DFT results

Formula  Space group  Case  Functional  Remark  Result
rhombohedral WMo5Co7  R3m, no. 160  Hf substituting for W (Hf_W), 1 out of 4  DFT (r2SCAN)  -  density of states within about 0.4 eV of the Fermi level 1.062 states/eV per atom; spin polarisation near the Fermi level -21.17 %; net spin moment of the cell 45.92 μB; largest spin moment on one atom 1.859 μB
hexagonal TiCoSi  P-62m, no. 189  Ag substituting for Ti (Ag_Ti), 1 out of 9  rev-vdW-DF2  doubtful: the average over energy may be far from the value at the Fermi level itself, and can even change the other way  density of states within about 0.4 eV of the Fermi level 0.742 states/eV per atom
orthorhombic Ag2CuSn  Pmmn, no. 59  In substituting for Sn (In_Sn), 12.5% In-doped  DFT (PBEsol)  -  density of states within about 0.4 eV of the Fermi level 0.272 states/eV per atom
orthorhombic PtSi  Pnma, no. 62  -  DFT (r2SCAN)  -  density of states within about 0.4 eV of the Fermi level 0.223 states/eV per atom
tetragonal ordered Cu7In0.5Ga0.5  P4/mmm, no. 123  neutral antisite Ga on the Cu sublattice (Ga_Cu) (site 2 of 5), 32 atoms/cell  DFT (r2SCAN)  -  density of states within about 0.4 eV of the Fermi level 0.286 states/eV per atom
trigonal TaMo3S7Se  P3m1, no. 156  neutral Se monovacancy (V_Se), 48 atoms/cell  r2SCAN+rVV10  -  density of states within about 0.4 eV of the Fermi level 0.224 states/eV per atom
trigonal ordered Sn0.125Ge0.25Si0.625  P3m1, no. 156  -  r2SCAN+rVV10  -  density of states within about 0.4 eV of the Fermi level 0.100 states/eV per atom
tetragonal AgCuZnGeTe4  I-4, no. 82  Pb substituting for Ag (Pb_Ag), 1 out of 4  optPBE-vdW  -  density of states within about 0.4 eV of the Fermi level 0.329 states/eV per atom